At the PBEsol+DMFT level, Mg2CoSn [P63/mmc] (uniaxial [11-20] strain of +1%) shows a largest local d moment surviving at long times in the paramagnet of 0.218 μB, a largest instantaneous d-electron local moment of 1.321 μB and a quasiparticle mass enhancement of 1.379.

At the PBEsol+DMFT level, CdNiC2O6 [R-3] shows a largest local d moment surviving at long times in the paramagnet of 1.878 μB and a largest instantaneous d-electron local moment of 1.910 μB.

At the PBEsol+DMFT level, D019 Fe3Ga [P63/mmc] (under biaxial strain of -0.8% in the (10-10) plane) shows a largest local d moment surviving at long times in the paramagnet of 1.472 μB, a largest instantaneous d-electron local moment of 2.182 μB and a quasiparticle mass enhancement of 3.758.

According to PBEsol+DMFT, Li3CrMo2O6 [C2/m] (remark: not the ground state) has a largest local d moment surviving at long times in the paramagnet of 2.137 μB and a largest instantaneous d-electron local moment of 2.461 μB.

At the PBEsol+DMFT level, CuPtF6 [R-3] (uniaxial [0001] strain of +1%) shows a largest local d moment surviving at long times in the paramagnet of 0.950 μB and a largest instantaneous d-electron local moment of 0.985 μB.

According to PBEsol+DMFT, NiIn2 [Fm-3m] has a largest local d moment surviving at long times in the paramagnet of 0.031 μB, a largest instantaneous d-electron local moment of 0.943 μB and a quasiparticle mass enhancement of 1.148.

At the PBEsol+DMFT level, Cu2TiP2 [P-3m1] shows a largest local d moment surviving at long times in the paramagnet of 0.115 μB, a largest instantaneous d-electron local moment of 1.583 μB and a quasiparticle mass enhancement of 1.135.

According to PBEsol+DMFT, InFeF6 [P-1] (-1.5% uniaxial strain along [11-20], other dimensions held) has a largest local d moment surviving at long times in the paramagnet of 4.804 μB and a largest instantaneous d-electron local moment of 4.822 μB.

At the PBEsol+DMFT level, Zr2VIn [P4/mmm] shows a largest local d moment surviving at long times in the paramagnet of 1.052 μB, a largest instantaneous d-electron local moment of 2.092 μB and a quasiparticle mass enhancement of 1.683.

At the PBEsol+DMFT level, TaFeCoSi [F-43m] shows a largest local d moment surviving at long times in the paramagnet of 0.718 μB, a largest instantaneous d-electron local moment of 1.768 μB and a quasiparticle mass enhancement of 2.204.

At the PBEsol+DMFT level, BaSrCuO2Se [I4/mmm] (under biaxial strain of +1.5% in the (001) plane) shows a largest local d moment surviving at long times in the paramagnet of 0.012 μB, a largest instantaneous d-electron local moment of 0.305 μB and a quasiparticle mass enhancement of 1.001.

According to PBEsol+DMFT, ZrFe4Pd [F-43m] has a largest local d moment surviving at long times in the paramagnet of 1.626 μB, a largest instantaneous d-electron local moment of 2.296 μB and a quasiparticle mass enhancement of 3.728.

At the PBEsol+DMFT level, Hf3TiN4 [I4/mmm] shows a largest local d moment surviving at long times in the paramagnet of 0.151 μB, a largest instantaneous d-electron local moment of 1.472 μB and a quasiparticle mass enhancement of 1.131.

At the PBEsol+DMFT level, PtRh2Zn [Cmmm] shows a largest local d moment surviving at long times in the paramagnet of 0.100 μB, a largest instantaneous d-electron local moment of 1.210 μB and a quasiparticle mass enhancement of 1.163.

According to PBEsol+DMFT, LiRhSSe [R3m] has a largest local d moment surviving at long times in the paramagnet of 0.016 μB and a largest instantaneous d-electron local moment of 1.161 μB.

According to PBEsol+DMFT, FeAs2O [Pmc21] (uniaxial [100] strain of -3.6%) has a largest local d moment surviving at long times in the paramagnet of 3.757 μB and a largest instantaneous d-electron local moment of 3.800 μB.

According to PBEsol+DMFT, Nb3WO8 [R3m] has a largest local d moment surviving at long times in the paramagnet of 0.225 μB, a largest instantaneous d-electron local moment of 1.492 μB and a quasiparticle mass enhancement of 1.147.

According to PBEsol+DMFT, 1T-VSe2 [P-3m1] has a largest local d moment surviving at long times in the paramagnet of 0.625 μB, a largest instantaneous d-electron local moment of 1.927 μB and a quasiparticle mass enhancement of 1.610.

At the PBEsol+DMFT level, cobalt arsenic sulfide [Pmn21] ([010], [001] shear strain component = +2.4%) shows a largest local d moment surviving at long times in the paramagnet of 0.047 μB and a largest instantaneous d-electron local moment of 1.323 μB.

According to PBEsol+DMFT, tetragonal Mn3Ge [I4/mmm] (remark: not the ground state) has a largest local d moment surviving at long times in the paramagnet of 2.303 μB and a largest instantaneous d-electron local moment of 2.837 μB.

At the PBEsol+DMFT level, VAl2F4 [I4/mmm] shows a largest local d moment surviving at long times in the paramagnet of 2.934 μB and a largest instantaneous d-electron local moment of 2.989 μB.

At the PBEsol+DMFT level, NbGe [P63/mmc] shows a largest local d moment surviving at long times in the paramagnet of 0.211 μB, a largest instantaneous d-electron local moment of 1.768 μB and a quasiparticle mass enhancement of 1.173.

At the PBEsol+DMFT level, ZrTaNb2N4 [P4mm] shows a largest local d moment surviving at long times in the paramagnet of 0.107 μB and a largest instantaneous d-electron local moment of 1.595 μB.

According to PBEsol+DMFT, TiNi3Al2 [P4/mmm] has a largest local d moment surviving at long times in the paramagnet of 0.243 μB, a largest instantaneous d-electron local moment of 1.622 μB and a quasiparticle mass enhancement of 1.263.